RPBE//r2SCAN+rVV10 gives the reconstructed clean β-Si₃N₄(0001) surface after adsorption of 4.0 H/nm² (1.50 nm² slab cell) a shift of the vacuum level from the unmodified surface, relative to the potential deep in the slab of -0.95 eV.

HSE06//r2SCAN+rVV10 predicts that HBr/GeO₂(110) (rutile, 3.7 molecules nm⁻² adsorbed on the clean surface) (1.07 nm² slab cell) (remark: sensitive to the slab's thickness) has a shift of the vacuum level from the unmodified surface, relative to the potential deep in the slab of -0.28 eV.

HSE06//r2SCAN+rVV10 gives initially bare amorphous Al2O3, after adsorbing 14.4 HCl per nm² (1.11 nm² cell) (remark: a rebuilt layer, which a real surface needn't reach; one patch of a glass that a learned potential made) a shift of the vacuum level from the unmodified surface, relative to the potential deep in the slab of 1.76 eV.

HSE06//r2SCAN+rVV10 gives GaN(10-10), with one F on each top Ga and one H on each top N, after adsorbing 1.0 HF per nm² (0.99 nm² cell) a shift of the vacuum level from the unmodified surface, relative to the potential deep in the slab of 0.07 eV.